Calculated properties

r²SCAN+rVV10 predicts that In5As4P (space group I-4) has a theoretical band gap of 0.31 eV. r2SCAN gives MnOs2O6 (space group C2/m, no. 12) a formation energy of -1.36 eV per atom. r2SCAN gives V5CrGa3N3 (space group P3m1, no. 156) a theoretical band gap of 0.00 eV. r²SCANh gives blossite (Cu2V2O7) a net magnetic moment of 0.00 μB per atom. HSE06 gives RbMo3Se3 (space group P6_3/m, no. 176) a theoretical least direct gap of 0.42 eV. r2SCAN predicts that Fe2PdAg (space group P4/mmm) (remark: the magnetic order is undecided) has a largest atomic moment of 3.16 μB, a magnetisation of 0.28 T, a size of the spin polarisation at Fermi level of 11 % and a lead of parallel spins over the best other order of -2 meV per magnetic atom. r2SCAN predicts that NiPd11Tl4H3 (space group P4mm, no. 99) has a density of 12.71 g/cm³, an energy above competing phases of 38 meV/atom, a cohesive energy of 3.65 eV/atom and a states at Fermi level of 0.25 per eV per atom. PET-MAD, harmonic, on a structure that the potential relaxed and DFT didn't gives NiIn2O5 (space group C2/m, no. 12) a lowest optical phonon at Γ (negative if imaginary) by a learned potential of 117 cm⁻¹, a highest phonon at Γ without the LO shift by a learned potential of 681 cm⁻¹, a lowest phonon among the waves that double the cell (negative if imaginary) by a learned potential of 70 cm⁻¹, a most imaginary phonon (negative, or 0 if there is none) by a learned potential of 0 cm⁻¹, a top of the phonon spectrum by a learned potential of 703 cm⁻¹ and a mean phonon frequency by a learned potential of 378 cm⁻¹.